hybrid DFT (HSE06) run on gadolinium-doped wurtzite AlN (25% of cation sites), stress-free, one quasi-random Al36Gd12N48 cell finished: static permittivity perpendicular to c (at fixed strain) = 10.03, static permittivity along c (at fixed strain) = 12.51
RPBE run on the Σ3 (11 11 -1)/(115)[1-10] asymmetric tilt grain boundary in fcc Cu (remark: the same calculation in r2SCAN missed its lab check; may depend on the cell's size) finished: grain boundary energy = 0.400 J/m²
rev-vdW-DF2 run on reaction SiOC(CH3)(CHC(CH3)(O))* → acac* + Si* on Co/Si-terminated CoSi(100), acac: acetylacetonate (remark: not checked against measurements) finished: reaction energy (each species adsorbed separately) = 0.11 eV
ωB97M-V//ωB97X-D3(BJ) run on gaseous WH2Cl3⁺, singlet, cation of: trichlorodihydridotungsten finished: electronic energy of the triplet relative to the singlet = 0.31 eV
PBEsol on HSE06 geometries run on α-quartz O2Si, P_Si–Va_Si pair, charge 0, spin 1/2, about C1 symmetry, nucleus: O with 2 Si at 1.67 Å, part of the defect, 2.86 Å from the atom with the most spin finished: isotropic ¹⁷O hyperfine coupling a = 0.65 MHz, axial ¹⁷O hyperfine coupling b (A∥ = a + 2b) = -0.33 MHz, quadrupole coupling eQVzz/h of ¹⁷O = -7.58 MHz, net spin on the atom (in its Voronoi cell) = -0.001 electrons
transition-state theory on optB88-vdW//r2SCAN+rVV10 run on (2×1) oxygen-covered W(110) surface (½ ML in threefold sites), reaction HfCp(NMe2)3 → C11H22HfN3* + H* (by C-H scission, on the surface's metal atoms; HfCp(NMe2)3 = (cyclopentadienyl)tris(dimethylamido)hafnium), 1.13 nm² cell, gas at 10 Pa (remark: r2SCAN+rVV10 missed its lab check on sticking probabilities; assumes that the H is carried off; crowded by its periodic images; with estimated vibrations) finished: log10 of the net rate per site in s⁻¹, ignoring competing reactions (150 °C) = -1.0, log10 of the net rate per site in s⁻¹, ignoring competing reactions (250 °C) = -2.2, log10 of the net rate per site in s⁻¹, ignoring competing reactions (350 °C) = -3.0, log10 of the net rate per site in s⁻¹, ignoring competing reactions (450 °C) = -3.5
PBE0-D3(BJ)//ωB97X-D3(BJ) run on gaseous SH(OMe), name: hydrido(methoxo)sulfur (remark: not checked against measurements) finished: vertical ionization energy = 9.47 eV, adiabatic ionization energy = 8.73 eV, adiabatic electron affinity = 0.36 eV, anion vertical detachment energy = 2.32 eV
HSE06 on r2SCAN geometries run on a-InGaZnO (In:Ga:Zn = 4:1:1), O atom (bonded to 4 In; 2.84 Å from the defect) at interstitial H (charge -1; as H on metal; nearest metals In at 1.9 Å, In at 2.1 Å, In at 2.9 Å, In at 3.0 Å and Zn at 3.4 Å) (remark: such values missed their lab check; a learned potential made the glass; usually not the lowest form at this charge) finished: quadrupole coupling C_Q of ¹⁷O = -1.08 MHz
DFT (r2SCAN) run on amorphous In-Ga-Zn oxide (In:Ga:Zn = 2:1:2), O atom (bonded to 1 In and 3 Zn; 3.73 Å from the defect) at interstitial H (charge -1; as H on metal; nearest metals In at 1.9 Å, In at 2.0 Å, Zn at 3.1 Å, Zn at 3.2 Å and In at 3.3 Å) (remark: not checked against measurements; a learned potential made the glass; the structure isn't a minimum in HSE06; usually not the lowest form at this charge; without the cell's charged background, about 0.2 eV higher per unit of positive charge; with the core hole its sign may differ) finished: initial-state O 1s binding-energy shift (relative to its element's mean in the defect-free film) = 0.01 eV, initial-state O 1s binding-energy shift (relative to the same atom without the defect) = 0.11 eV
r2SCAN+rVV10 run on vitreous Hf2Si2O5N2, reaction Si-N + NH3 → Si-NH2 + H-N of one molecule with one Si-N bond, at the bond with the lowest transition state found (remark: barely checked against measurements; a learned potential made the glass; probably about 0.2 eV too low, to judge by coupled cluster on molecules; the search is unsure in glasses with a metal; a higher saddle may lie on the way; includes the molecule's move from another atom, where it may react more easily) finished: activation barrier (from the molecule's lowest state beside the bond) = 0.41 eV
r2SCAN+rVV10 on rescaled rev-vdW-DF2 geometries run on Cu_Co defect 3.8 Å beneath the Co/Si-terminated (110) surface of CoSi2 (remark: the same calculation in rev-vdW-DF2 missed its lab check on pure metals) finished: substitution energy (Cu taken from solid Cu, Co returned to ferromagnetic solid Co) = 1.24 eV
HSE06 on r2SCAN geometries run on low-density a-InGaZnO4 (ρ = 4.75 g/cm³), hydroxyl's O at interstitial H (charge -1; with two electrons trapped on metals) (remark: such values missed their lab check; a learned potential made the glass; some sites may ionize in a larger cell; some sites include a lasting rearrangement of the glass; most sites are probably less stable than at charge +1) finished: size of the quadrupole coupling C_Q of ¹⁷O (mean over 32 sites) = 6.13 MHz, size of the quadrupole coupling C_Q of ¹⁷O (lowest of 32 sites) = 4.14 MHz, size of the quadrupole coupling C_Q of ¹⁷O (highest of 32 sites) = 7.87 MHz, scatter (1σ) of the size of the quadrupole coupling C_Q of ¹⁷O (over 32 sites) = 0.82 MHz, size of the quadrupole coupling C_Q of ¹⁷O (mean over the 4 sites where it's bonded to 2 In and 1 Zn) = 6.35 MHz, size of the quadrupole coupling C_Q of ¹⁷O (mean over the 6 sites where it's bonded to 1 In and 1 Ga) = 6.22 MHz
rev-vdW-DF2 run on CO on clean Ta-terminated θ-TaN(0001), coverage 1.12 per nm², intact (remark: the same calculation in r2SCAN+rVV10 missed its lab check; the surface is metastable, as it has a lower form) finished: adsorption energy (negative if bound) = -2.78 eV
HISS run on β-N4Si3, C_i defect, net spin 1 μB at charge +1 and 2 μB at charge 0, in a metastable form at charge +1 (remark: one vibration describes it poorly; such values missed their lab check) finished: effective phonon energy (charge +1, along the +1/0 configuration coordinate) = 100 meV, Huang Rhys factor (charge 0, from the geometry of charge +1) = 35, effective phonon energy (charge 0, along the +1/0 configuration coordinate) = 77 meV
rev-vdW-DF2 run on CH3NCH2 adsorbed on the (110) facet of tetragonal-phase MoSi2 terminated by molybdenum and silicon finished: zero-point energy change on adsorption = 0.04 eV, net Bader charge on the adsorbate = -1.36 e, work function change on adsorption (one adsorbate per 1.25 nm²) = -0.45 eV, highest harmonic wavenumber of the adsorbate = 2994 cm-1
r2SCAN+rVV10 run on amorphous Al2O3 with 7.2 OH per 100 Å² of surface, reaction MoCl5 → MoCl4* + Cl* at a full inhibitor layer of pyrrole (bound by pyrrole + OH* → C4H4N* + H2O; 2.7 per nm²), 1.11 nm² cell (remark: one patch of a glass that a learned potential made; the slab has a lower form) finished: Bader charge of the reacting Al atom at the transition state = 2.55 e, Bader charge of the reacting O atom at the transition state = -1.36 e, Bader charge of the reacting Mo atom at the transition state = 2.08 e, Bader charge of the reacting Cl atom at the transition state = -0.73 e
ωB97M(2) with measured sublimation enthalpies and rev-vdW-DF2's formation energy of the solid run on reaction Ti(N(CH3)2)4(g) + 3 SiH3Cl(g) → TiSi2(s) + SiHCl3(g) + 4 CH3NCH2(g) + 6 H2(g) (remark: the same calculation in ωB97M-V missed its lab check) finished: reaction enthalpy at 298 K = 3.56 eV
one-shot HSE06 on r2SCAN+rVV10 orbitals and geometries run on isolated slab with 8 metal-atom layers built from bulk ferroelectric Pca21 ZrO2 in the (110) orientation, polar axis c, with 1 × (O replaced by 2 F) on each face per 37 Å² cell (remark: this method missed its lab check; the k-mesh can miss a band edge) finished: ionisation energy (from the bulk band edge, mean of both faces) = 8.96 eV
LAK on r2SCAN geometries run on amorphous In-Ga-O with In:Ga = 1:1, O atom (bonded to 3 In and 1 Ga at 2.08 to 2.16 Å), defect-free, quenched sample 2 (remark: such values missed their lab check; a learned potential made the glass) finished: quadrupole coupling C_Q of ¹⁷O = 2.26 MHz
r2SCAN+rVV10//rev-vdW-DF2 run on Al(CH3)3(ads) → Al(CH3)2(ads) + CH3(ads) on F-covered Mo(110), initial F coverage 10.7 atoms nm⁻², 1.12 nm² cell (remark: the same calculation in rev-vdW-DF2 missed its lab check on clean surfaces' barriers; the layer rearranges into a higher form than its reference, and a lower one may exist; the layer has a lower arrangement that the search missed; the saddle has no imaginary mode on a rigid slab) finished: activation barrier from the adsorbed reactant = 0.32 eV
transition-state theory on ωB97M(2)//PBE0-D3(BJ) run on gas-phase reaction CuCp + H2O → Cu(OH) + CpH (remark: not checked against measurements; the saddle lies below the separated products; the barrier from the reactants' complex may be much higher) finished: log10 of the rate per molecule in s⁻¹ under 100 Pa of the co-reactant (200 °C) = -0.8, log10 of the rate per molecule in s⁻¹ under 100 Pa of the co-reactant (300 °C) = 0.7, log10 of the rate per molecule in s⁻¹ under 100 Pa of the co-reactant (400 °C) = 1.7
DFT (r2SCAN) run on zinc-blende BN, C_N defect, charge -1 (remark: such values missed their lab check, which had only other elements) finished: initial-state B 1s binding-energy shift from the perfect crystal (mean over 4 atoms 1.6 Å from the defect's centre) = -1.90 eV
scalar-relativistic r2SCAN run on an isolated pair of neutral Mo and Cs atoms, lowest electronic state found, head-on collision, by centre-of-mass energy (remark: not checked against measurements) finished: distance of closest approach (at 1000 eV) = 0.714 Å, distance of closest approach (at 3000 eV) = 0.512 Å
optB86b-vdW on r2SCAN geometries run on RuAl (Pm-3m), Mn on Ru's site, rich limits set by the pure elements or spontaneous vacancies, ignoring other compounds (remark: not checked against measurements) finished: solution energy (Ru-rich, Mn from bulk Mn) = 0.41 eV, solution energy (Al-rich, Mn from bulk Mn) = -0.85 eV
DFT (r2SCAN) run on a-InGaZnO (In:Ga:Zn = 4:2:3), O atom (neighbours Zn at 1.91 Å (which has 4 O), Zn at 1.94 Å (4 O), In at 2.01 Å (5 O); 3.25 Å from the defect) at an O vacancy (charge +2; the missing O was bonded to 1 In, 1 Ga and 1 Zn; nearest metals Zn at 2.2 Å, In at 2.2 Å, Ga at 2.3 Å, Zn at 3.3 Å and In at 3.4 Å) (remark: such values missed their lab check; a learned potential made the glass) finished: quadrupole coupling C_Q of ¹⁷O = -4.02 MHz, field-gradient asymmetry η = 0.81
r2SCAN on PBEsol geometries run on Ni2Si (No. 62), Si randomly substituted for Ni, 3.1 per 100 lattice sites, or 5% of the Ni sites finished: rough share of the projected density of states at the Fermi level (on Si) = 8 %, rough share of the projected density of states at the Fermi level (on Ni) = 92 %
DFT (r2SCAN) run on a-InGaZnO (In:Ga:Zn = 5:1:3), O atom (bonded to 2 In and 2 Zn; 3.08 Å from the defect) at an O vacancy holding one H (charge +1; as H on metal; the missing O was bonded to 2 In, 1 Ga and 1 Zn; nearest metals In at 2.0 Å, In at 2.2 Å, Zn at 2.5 Å, Ga at 2.8 Å and Zn at 3.6 Å) (remark: such values missed their lab check; a learned potential made the glass; the structure isn't a minimum in HSE06) finished: quadrupole coupling C_Q of ¹⁷O = -1.98 MHz, field-gradient asymmetry η = 0.81
DFT (r2SCAN) run on layered hexagonal (held flat) GaN with Ca on 16.7% of the cation sites and Ti on 16.7% of the cation sites, stress-free, one quasi-random Ga32Ca8Ti8N48 cell (remark: the same calculation in HSE06 missed its lab check) finished: computed band gap (counting any defect levels) = 1.19 eV
hybrid DFT (HSE06) run on 4H-CSi, Va_C–Va_C pair, 4H polytype, charge -1, spin 1/2, on the quasi-cubic site of C and the quasi-cubic site of C, about C1 symmetry finished: net spin on all the C atoms = 0.25 electrons, net spin on all the Si atoms = 0.75 electrons
rev-vdW-DF2 run on NH2CH2CH2NH* → NH2CH2CH2N* + H* on Al/Ni-terminated NiAl(110) (remark: not checked against measurements) finished: reaction energy (each species adsorbed separately) = -0.23 eV
DFT (r2SCAN) run on a-InGaZnO (In:Ga:Zn = 5:1:6), O atom (bonded to 4 In; 3.28 Å from the defect) at an O vacancy (charge 0; the missing O was bonded to 4 In; nearest metals In at 1.5 Å, In at 2.1 Å, In at 2.2 Å, In at 2.6 Å and Zn at 3.7 Å) (remark: such values missed their lab check; a learned potential made the glass) finished: quadrupole coupling C_Q of ¹⁷O = 1.66 MHz, field-gradient asymmetry η = 0.75
r2SCAN+rVV10 run on a single Ag adatom at a close-packed step of Ag(100) finished: distance to the nearest Ag atom (at the step's foot) = 2.74 Å, Bader charge (at the step's foot) = -0.02 e, magnitude of its Hirshfeld spin moment (at the step's foot) = 0.00 μB